Sr$_2$RhSb$_2$ (space group C2/m) | r²SCAN+rVV10 | mean Sr Bader volume: 20.6 Å³ | mean Rh Bader volume: 25.6 Å³ | mean Sb Bader volume: 37.7 Å³
Mg2S6Tl2U (space group C2/m) | r²SCAN+rVV10 | mean Tl Bader volume: 29.9 Å³ | mean Mg Bader volume: 5.8 Å³ | mean U Bader volume: 17.1 Å³ | mean S Bader volume: 29.7 Å³
LiBrO$_4$·3H$_2$O (space group P6$_3$mc) | r²SCAN+rVV10 | mean Li Bader volume: 3.0 Å³ | mean H Bader volume: 1.9 Å³ | mean Br Bader volume: 9.5 Å³ | mean O Bader volume: 16.1 Å³
C11H10ClNO3 (space group P21) | r²SCAN+rVV10 | mean C Bader volume: 9.5 Å³ | mean H Bader volume: 5.1 Å³ | mean O Bader volume: 17.1 Å³ | mean N Bader volume: 12.6 Å³ | mean Cl Bader volume: 29.6 Å³
Ti$_2$MoSn (space group Cmcm) | r²SCAN | mean Ti Bader volume: 11.2 Å³ | mean Mo Bader volume: 21.5 Å³ | mean Sn Bader volume: 24.6 Å³
Au$_5$Ga$_2$Sn$_2$ (space group C2/m) | r²SCAN | mean Au Bader volume: 24.6 Å³ | mean Ga Bader volume: 14.7 Å³ | mean Sn Bader volume: 21.2 Å³
Rb$_3$KMg$_2$H$_8$ (space group P$\bar{3}$m1) | r²SCAN | mean Rb Bader volume: 30.9 Å³ | mean K Bader volume: 21.2 Å³ | mean Mg Bader volume: 7.3 Å³ | mean H Bader volume: 19.5 Å³
Ca2Mg3Ag4 (space group Cmce) | r²SCAN | mean Ca Bader volume: 15.6 Å³ | mean Mg Bader volume: 8.9 Å³ | mean Ag Bader volume: 36.0 Å³
K3AmF8 (space group I4/mmm) | r²SCAN | mean K Bader volume: 18.7 Å³ | mean Am Bader volume: 13.8 Å³ | mean F Bader volume: 15.4 Å³
Sr$_2$Zn$_3$InSn$_4$ (space group P$\bar{4}$m2) | r²SCAN | mean Sr Bader volume: 21.4 Å³ | mean Zn Bader volume: 20.2 Å³ | mean In Bader volume: 26.1 Å³ | mean Sn Bader volume: 32.2 Å³
MgMn$_4$Rh$_5$ (space group P4/mmm) | r²SCAN | mean Mg Bader volume: 5.1 Å³ | mean Mn Bader volume: 10.4 Å³ | mean Rh Bader volume: 18.7 Å³
Na$_2$SrZn$_2$O$_4$ (space group C2/m) | r²SCAN | mean Na Bader volume: 9.3 Å³ | mean Sr Bader volume: 15.9 Å³ | mean Zn Bader volume: 13.6 Å³ | mean O Bader volume: 17.1 Å³
Sr$_2$Pt$_4$AuAs$_3$ (space group P$\bar{4}$m2) | r²SCAN | mean Sr Bader volume: 17.8 Å³ | mean Pt Bader volume: 22.9 Å³ | mean Au Bader volume: 21.1 Å³ | mean As Bader volume: 18.5 Å³
YbCo$_4$O$_8$ (space group C2/m) | r²SCAN+U | mean Yb Bader volume: 13.2 Å³ | mean Co Bader volume: 7.0 Å³ | mean O Bader volume: 12.6 Å³
ErOs$_2$Si$_2$ (space group I4/mmm) | r²SCAN | mean Er Bader volume: 14.9 Å³ | mean Os Bader volume: 21.7 Å³ | mean Si Bader volume: 12.0 Å³
Sr$_2$InAlSe$_5$ (space group Cmc2$_1$) | r²SCAN+rVV10 | mean Sr Bader volume: 19.3 Å³ | mean In Bader volume: 17.3 Å³ | mean Al Bader volume: 6.2 Å³ | mean Se Bader volume: 34.6 Å³
cuspidine-type Nd$_4$Ga$_2$O$_9$ | r²SCAN | mean Nd Bader volume: 17.2 Å³ | mean Ga Bader volume: 9.8 Å³ | mean O Bader volume: 16.2 Å³
Y4HfPd15 (space group P4/mmm) | r²SCAN | mean Y Bader volume: 13.2 Å³ | mean Hf Bader volume: 12.5 Å³ | mean Pd Bader volume: 18.2 Å³
WCrSi$_2$ (space group P4mm) | r²SCAN | mean W Bader volume: 15.5 Å³ | mean Cr Bader volume: 10.4 Å³ | mean Si Bader volume: 12.6 Å³
Sc3Zr3RhTe2 (space group P-62m) | r²SCAN | mean Sc Bader volume: 12.2 Å³ | mean Zr Bader volume: 20.8 Å³ | mean Rh Bader volume: 29.6 Å³ | mean Te Bader volume: 32.1 Å³
iron digermanide (space group Fm$\bar{3}$m) | r²SCAN | mean Fe Bader volume: 12.4 Å³ | mean Ge Bader volume: 18.0 Å³
Rb$_4$Zn$_3$F$_{10}$ (space group I4/mmm) | r²SCAN | mean Rb Bader volume: 23.0 Å³ | mean Zn Bader volume: 8.5 Å³ | mean F Bader volume: 13.7 Å³
Hg2VO3(PO4) (space group Cm) | r²SCAN | mean Hg Bader volume: 18.8 Å³ | mean V Bader volume: 7.6 Å³ | mean P Bader volume: 2.8 Å³ | mean O Bader volume: 15.0 Å³
Mn$_3$Ni (space group P4/mmm) | r²SCAN | mean Mn Bader volume: 13.2 Å³ | mean Ni Bader volume: 14.4 Å³